Q: What does HSE give for Lu2OSeF2 [R-3m] (+2% biaxial strain in the (11-20) plane, other dimensions held)?
A: The calculated direct gap E_g,dir is 3.556 eV.

Task: estimate the GGA-PBEsol result for MgCd₂Zn₂Te₅ [R3m] (remark: without LO-TO splitting).
Answer: highest optical phonon frequency at Γ 273 cm^-1

Q: What does GGA-PBEsol give for Na2ClI [I-42d]?
A: The m_e* is 0.39 m0.

Q: What does r²SCAN give for Pt3Cu [P63/mmc]?
A: The a is 5.423 Å, the cell length c is 4.549 Å, the D_calc is 18.60 g/cm3 and the average nearest-neighbor distance ⟨d_NN⟩ is 2.699 Å.

Q: What does HISS give for K₃Ta₂BiO₉ [P3̄m1] (+0.75% isotropic strain within the (0001) plane)?
A: The calculated E_gap is 4.13 eV.

Task: estimate the WC result for LaScV₂O₈ [I4̄m2] (remark: doubtful).
Answer: hole effective mass (harmonic mean over directions) 1.463 m0

Task: estimate the GGA-PBEsol result for Pb₂AlNbO₆ [Pmm2].
Answer: bulk modulus B_0 158 GPa

Q: What does r²SCAN+D3(BJ) give for WSTe [R3m] (-0.5% biaxial strain in the (0001) plane)?
A: The ΔE vs. the undeformed cell is 0.787 meV/atom and the average in-plane stress (σ_xx + σ_yy)/2 (tensile > 0) is -1.129 GPa.